amorphous Ga-Zn oxide (Ga:Zn = 1:2), O atom (bonded to 1 Ga and 3 Zn; 3.98 Å from the defect) at interstitial H (charge -1; as a hydroxyl; nearest metals Ga at 2.3 Å, Ga at 2.5 Å, Ga at 2.5 Å, Zn at 3.0 Å and Zn at 3.5 Å)
functional: LAK on r²SCAN geometries
remark: such values missed their lab check; a learned potential made the glass; metals trap two of the electrons, and in HSE06 such forms are almost never as stable as charge +1
quadrupole coupling C_Q of ¹⁷O: 3.06 MHz

4H-SiC (P63mc), B on C's site next to interstitial H, on the quasi-cubic site of C, net spin 1 μB at charge -1 and 0 μB at charge -2
functional: HISS
remark: one charge is never the lowest (negative U); the pair isn't bound at some charges; such values missed their lab check
relaxation energy (charge -1, from the geometry of charge -2): 1.08 eV

the second transition state in the aqueous cleavage of the Si-O bond of Si(OH)2F-OSi(OH)3 (a cluster model of SiO2) by H3PO4, no further explicit waters, etchant at 1 mol/L, associative path; at this point: H transfer
functional: ωB97M-V/SMD//B3LYP-D4
Si-O Wiberg bond order (bond to the leaving group): 0.45
intrinsic atomic orbital charge on the central Si: 1.94 e
intrinsic atomic orbital charge on the leaving O: -0.95 e

reaction Ni(CH2CHCH2)(Cp)* → Ni(CH2CHCH)(Cp)* + H* on Al/Ni-terminated NiAl(110) precovered with 5.3 CH3 per nm², lateral cell area: 0.94 nm²
functional: rev-vdW-DF2
C-H distance in the transition state (breaking bond): 1.68 Å
magnitude of the transition state's imaginary frequency (rigid slab): 658 cm-1
net Bader charge on the adsorbate in the transition state: -0.30 e
zero-point correction to the forward barrier: -0.20 eV

quartz (O2Si) (P3221), C atom occupying a Si lattice site complexed with a Hf atom occupying a Si lattice site, charge +1, spin 1/2, about C1 symmetry, nucleus: O with 1 Si at 1.68 Å, with the most spin
functional: HSE06 hybrid DFT
principal ¹⁷O hyperfine value (smallest in size): 89.8 MHz
principal ¹⁷O hyperfine value (middle in size): 91.6 MHz
principal ¹⁷O hyperfine value (largest in size): -310 MHz
core-polarization part of the isotropic ¹⁷O hyperfine coupling: 112 MHz

amorphous In-Ga-Zn oxide (In:Ga:Zn = 3:1:1), O atom (bonded to 3 In and 1 Zn at 2.16 to 2.27 Å), defect-free, quenched sample 7
functional: r2SCAN meta-GGA
remark: such values missed their lab check; a learned potential made the glass
quadrupole coupling C_Q of ¹⁷O: 2.15 MHz
field-gradient asymmetry η: 0.64

Zr(NH2)2Cl2 + NH3 → Zr(NH2)3Cl + HCl (gas-phase protonolysis)
functional: collision-limit rate theory on ωB97M-V//ωB97X-D3(BJ)
remark: this method missed its lab check on rates; no saddle was found, and the real rate may be far lower
log10 of an upper bound on the reaction probability per collision (100 °C, high-pressure limit): -13.5
log10 of an upper bound on the reaction probability per collision (200 °C, high-pressure limit): -10.7
log10 of an upper bound on the reaction probability per collision (300 °C, high-pressure limit): -8.8
log10 of an upper bound on the reaction probability per collision (400 °C, high-pressure limit): -7.5

hydroxylated monoclinic ZrO2(-111) surface (4.5 bridging OH/nm²), C atom (bonded to 2 H, C and I) of intact adsorbed EtI, adsorbate coverage of 0.75 per nm²
functional: HSE06 ΔSCF on r²SCAN+rVV10 geometries
remark: not checked against measurements
core-level C 1s binding-energy shift (relative to C bonded to 2 H, C and I in gaseous EtI): -0.89 eV

aluminum nitride (AlN), C atom occupying a N lattice site complexed with a Ti atom occupying an Al lattice site, spin-1/2 defect with charge +1 in a roughly C_3v configuration
functional: DD-PBE0 on HSE06 geometries
net spin on all the Al atoms: 0.03 electrons
net spin on all the C atoms: 0.61 electrons
net spin on all the N atoms: 0.16 electrons
net spin on all the Ti atoms: 0.21 electrons

magnesium and zirconium co-doped zinc blende Al0.75Sc0.25N, 8.33 at.% Mg and 8.33 at.% Zr on the cation sublattice, fully relaxed, single Al28Sc12Zr4Mg4N48 SQS
functional: HSE06 on r²SCAN+rVV10 geometries
remark: not checked against measurements
energy relative to the wurtzite phase: 125.1 meV per formula unit

(110) twin boundary in monoclinic HfO2 with Zr substituted on a Hf site, Hf site at 3.6 Å from the boundary plane, net charge 0, 1 solute/1.15 nm²
functional: r2SCAN meta-GGA
remark: not checked against measurements
segregation energy from a substitutional site in bulk HfO2 (negative if bound): 0.00 eV

bare Si(100), with buckled dimers (p(2×2)), one impact of a neutral 75 eV Ar atom, incident along the normal, aimed at a point 0.1 Å from the middle of the widest gap between the top atoms, on a line that passes 2.00 Å from Si 1.4 Å below the top and 0.10 Å from Si 2.7 Å below the top, slab at 0 K, at the moment of the greatest force on the projectile
functional: PBEsol on r²SCAN geometries
remark: not checked against measurements; one trajectory, not a mean
potential energy (relative to the slab at rest and the projectile far away): 32.82 eV

cubic Y2O3 (Ia-3), Ge on Y's site next to interstitial O, charge 0, spin 1/2, on the Y site with 6 O at a mean 2.28 Å, about C1 symmetry, nucleus: Y with 7 O at 2.17 to 3.03 Å, 2.17 Å from the atom with the most spin
functional: PBEsol on HSE06 geometries
remark: this charge is never the stable one
net spin on the atom (in its Voronoi cell): -0.009 electrons

homogeneous gas-phase Ta((CH3)3CN)(N(CH3)2)3 + Si2H6 reaction producing Ta(SiH3NC(CH3)3)(N(CH3)2)3(SiH3)
functional: ωB97X-D3(BJ)
activation entropy at 298 K and 1 bar (from separated reactants, singlet path): -203.1 J/(mol K)
zero-point contribution to the activation enthalpy (from separated reactants, singlet path): 11.4 kJ/mol

h-BN-like AlN with 33.3% Y substitution on the cation sublattice, layers constrained to be planar, epitaxial constraint: wurtzite-phase (0001), biaxial strain -3%, single quasirandom configuration, Al32Y16N48
functional: r2SCAN meta-GGA
remark: not checked against measurements
lattice constant a: 3.250 Å
lattice constant c: 5.764 Å

a-Si3N4 whose surface holds 4.3 F and 4.3 NH per nm², F atom (bonded to Si of the surface) of reacted WF6 (split into F5W (on N) and F (on Si)), adsorbate coverage of 0.86 per nm²
functional: HSE06 ΔSCF on r²SCAN+rVV10 geometries
remark: not checked against measurements; one small patch, and a learned potential made the glass; the surface is metastable, as it has a lower form; other products may be lower
core-level F 1s binding-energy shift (relative to F bonded to W in gaseous WF6): -2.32 eV

HfZrO4 (Pc), Cr on Hf's site, polar orthorhombic phase, Hf and Zr in alternate (001) planes, charge -2, spin 2, about C1 symmetry, nucleus: O with 1 Hf at 2.01 Å, 1 Cr at 2.09 Å and 1 Zr at 2.11 Å, 2.09 Å from the atom with the most spin
functional: PBEsol on HSE06 geometries
isotropic ¹⁷O hyperfine coupling a: 1.59 MHz
axial ¹⁷O hyperfine coupling b (A∥ = a + 2b): 0.65 MHz
quadrupole coupling eQVzz/h of ¹⁷O: 1.64 MHz
net spin on the atom (in its Voronoi cell): 0.026 electrons

zinc-blende SZn, C atom occupying a S lattice site
functional: HSE06 hybrid DFT
emission width at 300 K (hole capture at charge -2): 0.40 eV

a-InGaZnO4 terminated by OH at an areal density of 6.9 nm⁻², band of the O-H stretch of OH bonded to two Zn (one mode per cell) at the reacting site before the step O-H* + WF6 → O-WF5* + HF, A_cell = 1.2 nm²
functional: rev-vdW-DF2
remark: one small patch, and a learned potential made the glass
mean length of the stretching bonds: 0.982 Å

conversion of adsorbed Mo((CH3)3CN)2(N(CH3)2)2 into Mo((CH3)3CN)2(CH3NCH2)(N(CH3)2)* plus adsorbed H on Mo(321), NH precoverage 9.0 nm⁻², lateral cell area: 1.67 nm²
functional: RPBE//rev-vdW-DF2
remark: the layer rearranges into a higher form than its reference, and a lower one may exist; the search may have missed a lower arrangement of the layer; the clean surface's value is doubtful
energy of the transition state less that on the clean surface, both relative to the gas: 1.23 eV

niobium silicide (NbSi2) (P6222), Al diffusion by exchange with a vacancy, Si-site substitutional–vacancy pair, vacancy also on the Si site
functional: r2SCAN meta-GGA
Bader charge of Al (at the transition state): 1.27 e
magnetic moment of Al (at the transition state): 0 μB
relaxation volume (at the transition state): 3.9 Å³
shortest Al-Si distance (at the transition state): 2.54 Å
shortest Al-Nb distance (at the transition state): 2.65 Å

O vacancy with added N near the Al2O3/Al0.25Ga0.75N(0001) interface, 0.8 Å into amorphous Al2O3 from interface 1 (Ga face, (0001), of Al0.25Ga0.75N)
functional: HISS
remark: one site in one model; the glass itself may hold the carrier; the same calculation in HSE06 missed its lab check
transition level above valence band of Al0.25Ga0.75N (+3/+2): 0.62 eV

bond scission of adsorbed Co(CO)3 that gives Co(CO)2* and CO* on the Si-terminated (111) surface of CoSi2
functional: harmonic transition-state theory on rev-vdW-DF2
remark: this method missed its lab check on barriers; the barrier may be far too high, as the top wasn't joined to the reactant; no saddle, as the path falls straight to the products
log10 of the forward rate constant in s⁻¹ (200 °C): 7.7
log10 of the forward rate constant in s⁻¹ (300 °C): 8.5
log10 of the forward rate constant in s⁻¹ (400 °C): 9.1
log10 of the backward rate constant in s⁻¹ (300 °C, per site at unit coverages): -0.3

perovskite CaTiO3 with 6 Pb for Ca in 8 formula units, one quasi-random cell, stress-free, space group Pmm2, pseudocubic axes a ≤ b ≤ c
functional: DFT (PBEsol)
remark: the same calculation in PBEsol on the r2SCAN+rVV10 structure missed its lab check; functionals give different forms of the perovskite cell
optical permittivity along a: 6.51
optical permittivity along b: 6.46
optical permittivity along c: 5.95